First-principles data

- rhombohedral Sr2LuSbO6 [R-3, rhombohedral]: r2SCAN E_above_hull 0.0 meV/atom, cohesive energy (E_coh) 5.70 eV per atom, ρ 6.85 g/cc, ΔEf with SOC -2.941 eV per atom; vs experiment: Sr2LuSbO6 (cubic, Fm-3m): density = 6.9 g/cm³